According to DFT-r2SCAN, MgTiGa2(102) surface (P4/mmm, tetragonal) has a surface energy γ of 1.08 J/m². At the DFT-r2SCAN level, YNiGe (Pnma, orthorhombic) shows a formation energy per atom of -0.83 eV atom⁻¹.